Computed values

HSE06 predicts that Te replacing Cl (TeCl) in monoclinic PbCO₂Cl (space group #12) (1 in every 8 substituted) has an a-axis lattice constant of 6.132 Å, a b lattice parameter of 6.080 Å, a c lattice constant of 9.759 Å, an average distance from the dopant site to its 15 nearest neighbors of 3.595 Å and a volume change per atom of 4.580 %.
PBEsol gives the (010) surface of NbCoGe (space group Pnma) (5.6 Å film) a workfunction of 4.59 eV.
LDA predicts that In replacing Sn (InSn) in trigonal TiSn₂PtS₈ (space group #164) (1 in every 6 substituted) (remark: doubtful: it includes the strain energy of another functional's geometry) has a ΔE_sub of 0.37 eV.
r2SCAN gives the neutral N vacancy (VN) (4-fold site) in monoclinic RbCaH₆N₃ (space group #15) (44 atoms per supercell) (remark: doubtful: the moment doesn't fit the electron count, so bands are partly filled on this k-mesh) a M_tot per cell of 0.614 Bohr magnetons and a largest local spin magnetic moment μ_spin of 0.008 Bohr magnetons.
r2SCAN predicts that P replacing N (PN) in orthorhombic Na₅WNO₄ (space group #36) (1 in every 4 substituted) has a theoretical width of the largest electronic gap close to EF of 3.039 eV and a theoretical energy gap between occupied and unoccupied states of 3.039 eV.
HSE12s gives monoclinic VW₃Cr₂B₄ (space group #5) an electronic density of states near the Fermi level (within about 0.4 eV) of 0.306 states/eV per atom.
AM05 gives a neutral Au vacancy (next to 11 Au, 1 Ba and 1 Zn) in BaAu11Zn (space group P-1) (26-atom cell) an electronic density of states near the Fermi level (within about 0.4 eV) of 0.271 states/eV per atom.
M11 gives triclinic Ga₃AlP₂SbAs (space group #1) a theoretical energy band gap of 5.06 eV.
rev-vdW-DF2 gives Zr3S2TeSe3 (space group P1) a formation energy from the elements of -1.40 eV atom⁻¹.
HSE06 predicts that a neutral Ag-on-In antisite (site 2 of 2) in NaAgIn2Te4 (space group I-4) (32-atom cell) (remark: doubtful) has a M_tot per cell of 0.250 Bohr magnetons and a largest local spin magnetic moment μ_spin of 0.041 Bohr magnetons.
r2SCAN gives the neutral B vacancy (VB) in rhombohedral Ba₂PbB₆O₁₂ (space group #148) (42 atoms per supercell) a M_tot per cell of 1 Bohr magnetons and a largest local spin magnetic moment μ_spin of 0.445 Bohr magnetons.
PET-MAD-S 1.6 (machine-learned potential) gives tetragonal Zr₃Ti₂Zn (space group #123) an elastic constant C44 of 53.02 GPa, a ν_VRH of 0.360, a vL (polycrystal) of 4.515 km s⁻¹, a transverse elastic wave velocity in the polycrystal of 2.112 km s⁻¹ and a Debye temperature from elastic constants of 261.4 K.
r2SCAN predicts that monoclinic Sc₂ZrTi₃Mn₂P₄ (space group #8) (remark: doubtful) has an atomic volume of 15.8 Å³ per atom.
HSE06 predicts that trigonal BaInSnH (space group #156) has a theoretical width of the largest electronic gap close to EF of 0.840 eV and a theoretical energy gap between occupied and unoccupied states of 0.840 eV.
PBEsol predicts that monoclinic Ru₄Ni₃ (space group #12) has a Debye temperature from elastic constants of 530.7 K.
r2SCAN gives L12 Fe3Al (space group Pm-3m) an a-axis lattice constant of 3.640 Å.